First-principles data

At the PBEsol level, Zn₂CuPt₉ in P4/mmm shows an energy of formation of -0.25 eV/atom.